Simulation summary

The (110) surface of Cs2HfI6 (space group Fm-3m) (ending in half a plane of I over Cs2HfI2) was studied in r2SCAN+rVV10, where its displacement of surface iodine atoms away from the middle of the slab equals -0.02 Å. Within r2SCAN+rVV10, the (10-10) surface of HgTe (space group P3221) (ending in Te over Hg) is found to have a displacement of surface tellurium atoms away from the middle of the slab of 0.09 Å. Within r2SCAN meta-GGA, LaCuGe2(001) surface (space group #63) (LaCuGe2 termination above LaCuGe2) is found to have a displacement of surface lanthanum atoms away from the middle of the slab of -0.11 Å, a displacement of surface copper atoms away from the middle of the slab of -0.14 Å and a displacement of surface germanium atoms away from the middle of the slab of 0.00 Å. The (10-10) surface of LaF3 (space group P-3c1) (ending in F over LaF, F and F) was studied in r2SCAN meta-GGA, where its displacement of surface fluorine atoms away from the middle of the slab equals 0.50 Å. Within r2SCAN meta-GGA, the (10-11) surface of BaPt5 (space group P6/mmm) (ending in half a plane of Pt over Pt and BaPt2) is found to have a displacement of surface platinum atoms away from the middle of the slab of -0.17 Å. Within r2SCAN meta-GGA, SrCuTeF(101) surface (space group #129) (Te termination above CuF) is found to have a displacement of surface tellurium atoms away from the middle of the slab of 0.13 Å. Within r2SCAN meta-GGA, C40 TaGe2(10-10) surface (half a plane of Ta termination above 2 Ge) is found to have a displacement of surface tantalum atoms away from the middle of the slab of -0.47 Å. Within r2SCAN+rVV10, C12H12CdI2N6(11-1) surface (space group #2) (2 H termination above 2 H and C2I) is found to have a displacement of surface hydrogen atoms away from the middle of the slab of -0.15 Å. Within r2SCAN meta-GGA, IrAl3(10-10) surface (space group #194) (half a plane of Al termination above IrAl2) is found to have a displacement of surface aluminum atoms away from the middle of the slab of -0.07 Å. Within r2SCAN meta-GGA, Co6Al5Si(001) surface (space group #65) (half a plane of Al termination above 3 Co) is found to have a displacement of surface aluminum atoms away from the middle of the slab of -0.11 Å. The (101) surface of GaAl3O6 (space group P-1) (ending in GaAl over 2 O) was studied in r2SCAN meta-GGA, where its displacement of surface gallium atoms away from the middle of the slab equals -0.56 Å and its displacement of surface aluminum atoms away from the middle of the slab equals -0.66 Å. Within r2SCAN+U, the (130) surface of CaTi2O4 (space group Cmcm) (ending in CaO over 2 O) is found to have a displacement of surface oxygen atoms away from the middle of the slab of 0.13 Å and a displacement of surface calcium atoms away from the middle of the slab of -0.07 Å.